- SrF + F⁺ + 2e⁻ channel in the electron ionization of gas-phase SrF2: B2GP-PLYP-D3(BJ)//ωB97X-D3(BJ) (remark: not checked against measurements) Eth (thermochemical, 0 K) 23.20 eV
- the gas-phase ion-pair formation e⁻ + SiH3CH2SiH2Me → CH3SiH2CH2SiH2⁺ (rearranged) + H⁻ + e⁻, parent molecule: 1,3-disilabutane: CCSD(T)//ωB97X-D3(BJ) (remark: not checked against measurements) Eth (thermochemical, 0 K) 9.50 eV
- the gas-phase dissociative electron attachment e⁻ + ZnMe(GeH3) → Zn(GeH3) + CH3⁻: CCSD(T)//ωB97X-D3(BJ) (remark: not checked against measurements) Eth (thermochemical, 0 K) 3.03 eV
- gas-phase ion-pair formation e⁻ + NEtMe → NEt⁺ (rearranged) + CH3⁻ + e⁻, parent molecule: ethylmethylaminyl radical: PBE0-D3(BJ)//ωB97X-D3(BJ) (remark: not checked against measurements) Eth (thermochemical, 0 K) 10.08 eV
- reaction GeHI(g) + e⁻ → GeI⁻(g) + H(g): B2GP-PLYP-D3(BJ)//ωB97X-D3(BJ) (remark: not checked against measurements) Eth (thermochemical, 0 K) 1.22 eV
- reaction GeO2(g) + e⁻ → GeO⁻(g) + O(g): r2SCAN-D4//ωB97X-D3(BJ) (remark: not checked against measurements) Eth (thermochemical, 0 K) 2.76 eV
- reaction NH2I(g) + e⁻ → NHI⁺(g) + H⁻(g) + e⁻: B2GP-PLYP-D3(BJ)//ωB97X-D3(BJ) (remark: not checked against measurements; a ground state's spin is unsure) Eth (thermochemical, 0 K) 12.98 eV
- dissociative electron ionisation of an isolated C(OH)2 molecule into C(OH)⁺, neutral OH and 2 outgoing electrons: CCSD(T)//ωB97X-D3(BJ) (remark: not checked against measurements) Eth (thermochemical, 0 K) 12.58 eV
- the gas-phase dissociative ionization e⁻ + SiH2(NiPr2) → SiH(NiPr2) + H⁺ + 2 e⁻: CCSD(T)//ωB97X-D3(BJ) (remark: not checked against measurements) Eth (thermochemical, 0 K) 15.69 eV
- CF3⁻ formation from Si(CF3)Cl by gas-phase DEA with loss of neutral SiCl: r2SCAN-D4//ωB97X-D3(BJ) (remark: not checked against measurements) Eth (thermochemical, 0 K) 1.17 eV
- Ga⁻ formation via the gas-phase ion-pair process Ga(OH2) + e → Ga⁻ + H2O⁺ + e: r2SCAN-D4//ωB97X-D3(BJ) (remark: not checked against measurements; an atom's spin-orbit lowering may be too small) Eth (thermochemical, 0 K) 12.18 eV
- NH2⁻ formation from BF(NH2) by gas-phase DEA with loss of neutral BF: PBE0-D3(BJ)//ωB97X-D3(BJ) (remark: not checked against measurements) Eth (thermochemical, 0 K) 3.08 eV
- gas-phase dissociative electron attachment e⁻ + GaMeBr2 → GaBr2⁻ + CH3: PBE0-D3(BJ)//ωB97X-D3(BJ) (remark: not checked against measurements) Eth (thermochemical, 0 K) -0.03 eV
- the gas-phase dissociative ionization e⁻ + TaH2Cl3 → TaH2Cl2 + Cl⁺ + 2 e⁻: CCSD(T)//ωB97X-D3(BJ) (remark: not checked against measurements) Eth (thermochemical, 0 K) 17.04 eV
- gas-phase ion-pair formation e⁻ + HfCpH3 → HfH3⁺ + Cp⁻ + e⁻: CCSD(T)//ωB97X-D3(BJ) (remark: not checked against measurements) Eth (thermochemical, 0 K) 10.52 eV
- the gas-phase ion-pair formation e⁻ + SiH2=NH → SiH2N⁺ (rearranged) + H⁻ + e⁻, parent molecule: silanimine: B2GP-PLYP-D3(BJ)//ωB97X-D3(BJ) (remark: not checked against measurements) Eth (thermochemical, 0 K) 11.13 eV
- gas-phase dissociative electron attachment e⁻ + TaCl4(NEt2) → TaCl4 + NEt2⁻: B2GP-PLYP-D3(BJ)//ωB97X-D3(BJ) (remark: not checked against measurements) Eth (thermochemical, 0 K) 2.89 eV
- the gas-phase dissociative electron attachment e⁻ + CF2ClBr → CFClBr + F⁻: PBE0-D3(BJ)//ωB97X-D3(BJ) (remark: not checked against measurements) Eth (thermochemical, 0 K) 1.49 eV
- dissociative electron ionisation of isolated C2HF (products: CF, CH⁺, 2 e⁻), parent molecule: fluoroacetylene: ωB97M-V//ωB97X-D3(BJ) Eth (thermochemical, 0 K) 18.12 eV
- the gas-phase dissociative ionization e⁻ + SeOF4 → SeF4 + O⁺ + 2 e⁻: ωB97M-V//ωB97X-D3(BJ) (remark: not checked against measurements) Eth (thermochemical, 0 K) 15.53 eV
- the gas-phase dissociative ionization e⁻ + P(OMe)2 → P(OMe)⁺ + OCH3 + 2 e⁻: ωB97M-V//ωB97X-D3(BJ) (remark: not checked against measurements) Eth (thermochemical, 0 K) 11.41 eV
- gas-phase ion-pair formation e⁻ + Ir(C5Me5)(CO)2 → Ir(CO)2⁻ + C5Me5⁺ + e⁻: r2SCAN-D4//ωB97X-D3(BJ) (remark: not checked against measurements) Eth (thermochemical, 0 K) 8.43 eV
- gas-phase dissociative ionization e⁻ + RhCp(SMe2) → Rh(SMe2)⁺ + Cp + 2 e⁻: r2SCAN-D4//ωB97X-D3(BJ) (remark: not checked against measurements; a ground state's spin is unsure) Eth (thermochemical, 0 K) 9.47 eV
- reaction BCl2(g) + e⁻ → BCl⁺(g) + Cl⁻(g) + e⁻: ωB97M-V//ωB97X-D3(BJ) (remark: not checked against measurements) Eth (thermochemical, 0 K) 9.73 eV
- gas-phase dissociative ionization e⁻ + GeHMeCl2 → GeHCl2 + CH3⁺ + 2 e⁻: B2GP-PLYP-D3(BJ)//ωB97X-D3(BJ) (remark: not checked against measurements) Eth (thermochemical, 0 K) 13.13 eV
- the gas-phase ion-pair formation e⁻ + MoF5(NH2) → MoF5⁻ + NH2⁺ + e⁻: B2GP-PLYP-D3(BJ)//ωB97X-D3(BJ) (remark: not checked against measurements) Eth (thermochemical, 0 K) 10.16 eV
- gas-phase dissociative ionization e⁻ + GeMe3 → GeMe2⁺ + CH3 + 2 e⁻: CCSD(T)//ωB97X-D3(BJ) (remark: not checked against measurements) Eth (thermochemical, 0 K) 10.01 eV
- gas-phase dissociative ionization e⁻ + Hf(NMe2)2(NEtMe) → Hf(NMe2)2⁺ + NEtMe + 2 e⁻: PBE0-D3(BJ)//ωB97X-D3(BJ) (remark: not checked against measurements) Eth (thermochemical, 0 K) 9.34 eV
- the gas-phase dissociative ionization e⁻ + SCl3 → SCl2 + Cl⁺ + 2 e⁻: PBE0-D3(BJ)//ωB97X-D3(BJ) (remark: not checked against measurements) Eth (thermochemical, 0 K) 13.93 eV
- gas-phase ion-pair formation e⁻ + i-C4H10 → iBu⁺ (rearranged) + H⁻ + e⁻, parent molecule: isobutane: B2GP-PLYP-D3(BJ)//ωB97X-D3(BJ) (remark: not checked against measurements) Eth (thermochemical, 0 K) 10.18 eV
- reaction RhHCl2(g) + e⁻ → RhCl2⁻(g) + H(g): CCSD(T)//ωB97X-D3(BJ) (remark: not checked against measurements; a ground state's spin is unsure) Eth (thermochemical, 0 K) -1.00 eV
- gas-phase electron-impact dissociative ionization GaBr + e⁻ → Ga⁺ + Br + 2e⁻: CCSD(T)//ωB97X-D3(BJ) (remark: not checked against measurements) Eth (thermochemical, 0 K) 10.09 eV